First-principles data

MgFeF4 (space group Cmmm) was studied in GGA-PBEsol (remark: without LO-TO splitting), where its highest phonon wavenumber at q = 0 (without LO–TO splitting) equals 508 cm⁻¹. Within MACE-MPA-0+D3(BJ) (machine-learned potential), ordered Sb2Se1.5Te1.5 (space group Pm, #6) (remark: without LO-TO splitting) is found to have a highest phonon wavenumber at q = 0 (without LO–TO splitting) of 187 cm⁻¹. Hg4ZnTe5 (space group I-4m2) was studied in Stillinger-Weber (force field) (remark: without LO-TO splitting), where its highest phonon wavenumber at q = 0 (without LO–TO splitting) equals 256 cm⁻¹. Within PET-MAD-S 1.6 (machine-learned potential), Y2PtPdBi2 (space group R3m, #160) (remark: without LO-TO splitting) is found to have a highest phonon wavenumber at q = 0 (without LO–TO splitting) of 179 cm⁻¹. Within PET-OMat-S (machine-learned potential), ScVB2 (space group P21/m) (remark: without LO-TO splitting) is found to have a highest phonon wavenumber at q = 0 (without LO–TO splitting) of 791 cm⁻¹. Ga3SbS4 (space group I4/mmm, #139) was studied in GGA-PBE (remark: without LO-TO splitting), where its highest phonon wavenumber at q = 0 (without LO–TO splitting) equals 189 cm⁻¹. Na2ZnGeO4 (space group C2221) was studied in SevenNet-0 (machine-learned potential) (remark: without LO-TO splitting), where its highest phonon wavenumber at q = 0 (without LO–TO splitting) equals 736 cm⁻¹. Within GGA-PBE, SnSi4CGe4 (space group Imm2, #44) (remark: without LO-TO splitting) is found to have a highest phonon wavenumber at q = 0 (without LO–TO splitting) of 495 cm⁻¹. NiAs2 (space group Fm-3m, #225) was studied in GGA-PBE (remark: without LO-TO splitting), where its highest phonon wavenumber at q = 0 (without LO–TO splitting) equals 165 cm⁻¹. Ga3Al2AsSb4 (space group Imm2, #44) was studied in GGA-PBEsol (remark: without LO-TO splitting), where its highest phonon wavenumber at q = 0 (without LO–TO splitting) equals 338 cm⁻¹. Within EAM (force field), Fe4Ni (space group C2/m, #12) (remark: without LO-TO splitting) is found to have a highest phonon wavenumber at q = 0 (without LO–TO splitting) of 370 cm⁻¹. YSc2InN4 (space group I4/mmm, #139) was studied in GGA-PBEsol (remark: without LO-TO splitting), where its highest phonon wavenumber at q = 0 (without LO–TO splitting) equals 538 cm⁻¹. Within MACE-MPA-0 (machine-learned potential), ordered Mg0.5Zn0.5Se (space group R3m, #160) (remark: without LO-TO splitting) is found to have a highest phonon wavenumber at q = 0 (without LO–TO splitting) of 277 cm⁻¹. CdAl2 (space group Immm, #71) was studied in RPBE (remark: doubtful: it relaxed to a cell whose proportions differ from the given one's by over 8%; without LO-TO splitting), where its highest phonon wavenumber at q = 0 (without LO–TO splitting) equals 270 cm⁻¹. Within GGA-PBEsol, TiCoNiAl (space group P4mm) (remark: without LO-TO splitting) is found to have a highest phonon wavenumber at q = 0 (without LO–TO splitting) of 368 cm⁻¹. Within PET-MAD-S 1.6 (machine-learned potential), TiVGe2Si2 (space group F222, #22) (remark: without LO-TO splitting) is found to have a highest phonon wavenumber at q = 0 (without LO–TO splitting) of 370 cm⁻¹.